formula, symmetry, method, result
BaLaFeNbO6, I-4, r2SCAN+U, electron density-of-states effective mass 4.7 m0; conduction-band effective DOS at 300 K 2.5e+20 cm^-3; separation between the lowest conduction band and the next one of the same spin 0.08 eV; effective hole mass 7.2 m0; density-of-states mass m_d* for holes 13 m0; effective DOS N_v (T = 300 K) 1.2e+21 cm^-3
BaGa, I4/mmm, r²SCAN, density 5.36 g/cm3
CoLa2Si3, "Fmmm, orthorhombic", r²SCAN, Si 3p electron count per atom (filled states) 2.9; DOS-weighted average of E − E_F over occupied Si 3p states -2.97 eV
URb2S4, "I4/mmm, tetragonal", r2SCAN+rVV10, "effective hole mass parallel to the ab plane 1.1 m0; c-axis hole mass m_h,c 1.3 m0"